{"compound": "the aqueous cleavage of the Ge-Si bond of GeHF2-SiH3 (a cluster model of SiGe) by HF", "system": "3 further explicit waters, etchant at 1 mol/L, direct path with no adduct", "method": "DLPNO-CCSD(T)/CBS//B3LYP-D4 plus ωB97M-V/SMD solvation", "remark": "this method missed its lab check", "ΔGRC relative to isolated reactants (T = 25 °C) [kJ mol⁻¹]": 25.8, "ΔG(TS) vs. isolated reactants at 25 °C (Ge–F formation, Ge–Si scission, 3 H transfers) [kJ mol⁻¹]": 206.3, "ΔGPC relative to isolated reactants (T = 25 °C) [kJ mol⁻¹]": 18.3}